hydroxylated tetragonal SrTiO3(001), SrO-ended, with 3.3 OH that bridge two Sr and 3.3 lattice OH per nm², etch step *Sr + *OH + HBr(g) → *Sr-Br + H2O(g) (HBr turning OH into H2O, with its Br going to Sr), periodic surface cell, 1.21 nm² in area by ωB97M-V//r2SCAN+rVV10 (remark: not checked against measurements; the surface is metastable, as it has a lower form) → net reaction energy including product desorption, relative to the separated reactants -1.31 eV, reaction energy from the separated reactants to the adsorbed products, before desorption -1.92 eV, reaction energy of the product desorption step 0.61 eV
TiN(001)/amorphous HfO₂/TiN(001) with an excess of 5.2 O atoms nm⁻², Al on N's site (0.7 Å outside the electrode's outer plane; nearest its centre are Al at 0.0 Å, O at 1.7 Å and O at 1.8 Å) in a stack by PBEsol on r2SCAN geometries (remark: atoms' shifts narrowly missed their lab check; one small model of the interface; the stack has a lower, rebuilt form; includes a wider rearrangement of the stack; atoms move off their sites) → O 1s ΔBE due to the defect (initial state, single atom, r = 1.7 Å from the defect centre) -0.19 eV, O 1s ΔBE due to the defect (initial state, single atom, r = 1.8 Å from the defect centre) 0.49 eV, O 1s ΔBE due to the defect (initial state, single atom, r = 1.9 Å from the defect centre) 0.24 eV, N 1s ΔBE due to the defect (initial state, single atom, r = 2.2 Å from the defect centre) -0.05 eV, Ti 2p ΔBE due to the defect (initial state, single atom, r = 2.6 Å from the defect centre) -0.39 eV, N 1s ΔBE due to the defect (initial state, single atom, r = 2.7 Å from the defect centre) -0.20 eV
RuAl(110) (clean surface), C atom (bonded to 2 Ru and 2 Al of the surface) of reacted CF (split into C (on Al and Ru) and F (on Al and Ru)), at a coverage of 1.00/nm² by RPBE ΔSCF on r2SCAN+rVV10 geometries (remark: not checked against measurements; other products may be lower) → C 1s binding energy shift relative to C bonded to 4 H in gas-phase CH₄, with the work function of the adsorbate-free surface added -2.92 eV
reaction Mo((CH3)3CN)2(N(CH3)2)2* → Mo(CH3C(CH2)(CH3)N)((CH3)3CN)(N(CH3)2)2* + H* on Mo(110) precovered with 3.4 N(CH3)2 per nm², slab area 1.75 × 10⁻¹⁴ cm² per cell by harmonic transition-state theory on RPBE//rev-vdW-DF2 (remark: the layer rearranges into a higher form than its reference, and a lower one may exist; may be too fast, as any rise to the separated fragments isn't counted) → log10(sr) at 300 °C, with sr the reactive sticking coefficient without blocking by the layer -72.4
InP, O replacing P (O(P)), defect charge -1, concentration 1e20 cm⁻³, carrier-phonon scattering not included by HSE06 (partly with r2SCAN force constants) + T-matrix and Boltzmann transport (remark: the same calculation in r2SCAN missed its lab check on dopants that give free carriers; from a small supercell, whose images affect the defect strongly) → lattice thermal conductivity at 300 K with defect scattering from the mass difference only 69.1 W m⁻¹ K⁻¹
Si, H in an interstitial position (Hᵢ), at the lowest point of the migration energy curve by GGA-PBEsol (remark: the same calculation in r2SCAN missed its lab check) → relaxation volume in charge state +1 with the Fermi level at the valence band maximum 9.5 Å^3, relaxation volume of the defect with charge +1, electron chemical potential at the CBM 6.5 Å^3
2H-phase WS₂ (P63/mmc) with 12.5% substitution of V for W (dopant density 2.3×10²¹ cm⁻³), layered bulk, ordered array of neutral dopants, undoped r2SCAN+rVV10 cell by r2SCAN on r2SCAN+rVV10 geometries (remark: the same calculation in HSE06 missed its lab check) → relative spin-orbit correction to the hole conductivity mass (host bands held rigid, equal hole density) 0.0 %
elementary step cyclo[CH₂CH₂CH₂CH₂CH₂CH₂]* → cyclo[CH₂CH₂CH₂CH₂CH₂CH]* + H* over Si-terminated MoSi₂(112) (tetragonal phase) by harmonic transition-state theory on RPBE//rev-vdW-DF2 → log10 of the reverse rate coefficient in s⁻¹ per surface site at 300 °C, for unit coverages of the reacting species -3.4, log10 of the reactive sticking coefficient at 300 °C -17.0
a-InGaZnO₄ cooled at a rate of 270 × 10¹² K/s, In atom (bonded to 6 O at 2.10 to 2.21 Å), melt-quench model no. 4, without defects by r2SCAN with semicore states (remark: such values missed their lab check, which had only other elements; a learned potential made the glass) → ¹¹⁵In NQCC (C_Q) -167 MHz
single gas-phase pair of neutral Be and Al atoms, ΔE = E_pair − ΣE_atom, lowest electronic state identified by scalar-relativistic CCSD(T) (remark: not checked against measurements) → pair interaction energy at an interatomic distance of 0.25 Å 858.2 eV, pair interaction energy at an interatomic distance of 0.3 Å 614.7 eV, pair interaction energy at an interatomic distance of 0.35 Å 448.3 eV, pair interaction energy at an interatomic distance of 0.4 Å 329.8 eV, pair interaction energy at an interatomic distance of 0.45 Å 244.8 eV, pair interaction energy at an interatomic distance of 0.5 Å 183.7 eV
amorphous Si2N2O, reaction Si-N + H2 → Si-H + H-N of one molecule with one Si-N bond, at one 1.75 Å bond picked as typical, with the attacked Si bonded to 1 O and 3 N, and the leaving N to 3 Si at angles of 119° and 132° to the bond, in the product by r2SCAN+rVV10 (remark: a learned potential made the glass) → QTAIM charge of the attacked Si center 3.06 e, Bader charge of the leaving nitrogen -2.00 e, net Bader charge on the reacting molecule's attacking H -0.70 e, AIM charge on the hydrogen atom being transferred 0.43 e
gas-phase ion-pair formation e⁻ + GaCl2(OPh) → GaCl(OPh)⁺ (rearranged) + Cl⁻ + e⁻ by B2GP-PLYP-D3(BJ)//ωB97X-D3(BJ) (remark: not checked against measurements) → thermodynamic energy threshold E_thr at 0 K 8.06 eV
ZrO₂ in the polar orthorhombic Pca2₁ phase with La on 6.25% of the cation sublattice, layered by filling adjacent cation planes ⊥ b in turn, and charge-compensating vacancies on 1.56% of O sites, Zr₃₀La₂O₆₃ cell at its equilibrium lattice parameters by r2SCAN+rVV10 → effective number of nearest neighbors of La 6.9, mean bond length at La sites 2.409 Å, effective number of nearest neighbors of Zr 6.6, mean bond length at Zr sites 2.144 Å, effective number of nearest neighbors of O 3.3, mean bond length at O sites 2.148 Å
elementary step Mo(NH₂)Br* + H* → Mo(NH₂)* + HBr* on β-Mo₂N(001) with mixed Mo/N termination by rev-vdW-DF2 (remark: this method puts whole depositions too far uphill; the program warned about an electronic state) → ΔE_rxn (species adsorbed separately) 2.65 eV
Pca2₁ Hf₀.₅Zr₀.₅O₂ with 18.8% Bi on cation sites, compensated by vacancies on 4.69% of O sites, relaxed lattice parameters and positions (zero stress), one Hf₁₃Zr₁₃Bi₆O₆₁ SQS, no configurational averaging by DFT-LDA (remark: not checked against measurements) → cell length a 5.251 Å, unit-cell parameter b 5.080 Å, c 5.105 Å
vitreous SiO₂, reaction Si-O + H2O → Si-OH + H-O of one molecule with one Si-O bond, for cleavage of one 1.61 Å bond selected for a low transition-state energy, where the attacked Si has 4 O neighbors and the departing O has 2 Si neighbors, with an Si–O–Si angle of 132° by transition-state theory on r2SCAN+rVV10 (remark: not checked against measurements; a learned potential made the glass; may be several orders of magnitude too high; a higher saddle may lie on the way; no tunnelling or back reaction) → log10 of the rate constant in s⁻¹ from the pre-reaction complex at 25 °C -1.3, log10 of the reaction rate per bond in s⁻¹ at 25 °C, in equilibrium with the gas at 1 bar -1.5
gaseous AsH(OMe)⁻, singlet, anion of: hydrido(methoxo)arsenic by ωB97X-D3(BJ) → zero-point vibrational energy 1.297 eV, smallest harmonic wavenumber 175 cm⁻¹, highest harmonic frequency ω_max 3000 cm⁻¹
amorphous In-Ga-Zn oxide (In:Ga:Zn = 2:2:1), O atom (bonded to 2 In and 1 Ga at 1.86 to 2.23 Å), defect-free, quenched sample 4 by HSE06 on r2SCAN geometries (remark: such values missed their lab check; a learned potential made the glass) → C_Q(¹⁷O) 5.86 MHz
chlorinated monoclinic HfO2(-111), with 9.2 Cl per nm², ligand transfer Cl* + HCOOH → HCOO* + HCl, which hands HCOO to a top Hf atom (originally bonded to 4 O and 3 Cl), 1.31 nm² cell by HSE06-D3(BJ)//r2SCAN+rVV10 (remark: not checked against measurements; includes the strain of a crowded layer) → adsorption energy E_ads prior to reaction, with negative values for exothermic adsorption -0.46 eV
single gas-phase pair of neutral Mg and As atoms, lowest-energy electronic state found by scalar-relativistic r2SCAN → HOMO eigenvalue at an interatomic distance of 0.2 Å -2.63 eV, HOMO eigenvalue at an interatomic distance of 0.25 Å -3.64 eV, HOMO eigenvalue at an interatomic distance of 0.3 Å -3.25 eV, HOMO eigenvalue at an interatomic distance of 0.35 Å -2.89 eV, HOMO eigenvalue at an interatomic distance of 0.4 Å -2.94 eV, HOMO eigenvalue at an interatomic distance of 0.45 Å -3.48 eV
dissociative electron attachment to gas-phase CF₃CH₂OCF₂CHF₂ forming CF₃CH₂⁻ and CHF₂CF₂O, parent molecule: 1,1,2,2-tetrafluoroethyl 2,2,2-trifluoroethyl ether by B2GP-PLYP-D3(BJ)//ωB97X-D3(BJ) (remark: not checked against measurements) → thermodynamic energy threshold E_thr at 0 K 2.51 eV
amorphous Ga-Zn oxide (Ga:Zn = 5:1), O atom (neighbours Ga at 1.89 Å (which has 4 O), Ga at 1.94 Å (4 O), Zn at 2.01 Å (4 O); 2.6 Å from the defect) at an O vacancy holding one H (charge 0; as H on metal; the missing O was bonded to 3 Ga; nearest metals Ga at 1.6 Å, Ga at 1.7 Å, Ga at 1.9 Å, Zn at 3.2 Å and Ga at 3.3 Å) by r2SCAN meta-GGA (remark: a learned potential made the glass; this form is never the stable one in HSE06) → s-orbital spin population in the atom's PAW sphere 0.021 electrons, spin-up minus spin-down p occupancy of the atom's PAW sphere 0.084 electrons
non-crystalline In–Ga–Zn oxide with [In]:[Ga]:[Zn] = 1:1:2, Zn atom (bonded to 3 O; to 4 O without the defect; 1.76 Å from the defect) at an O vacancy (charge 0; the missing O was bonded to 1 In and 3 Zn; nearest metals In at 1.6 Å, Zn at 1.8 Å, Zn at 2.3 Å, Zn at 2.4 Å and Ga at 3.6 Å) by HSE06 on r2SCAN geometries (remark: such values missed their lab check; a learned potential made the glass) → ⁶⁷Zn NQCC (C_Q) 33.2 MHz
O vacancy capturing one H in amorphous In-Si-O (In:Si = 5:1), In–H–In bridge in charge state +1, bonds of 1.85 and 1.88 Å, min. H···O separation 2.58 Å by r2SCAN meta-GGA (remark: a learned potential made the glass; this method's wavenumbers just missed their lab check) → highest harmonic wavenumber of H 1604 cm⁻¹, Bader charge on H -0.44 e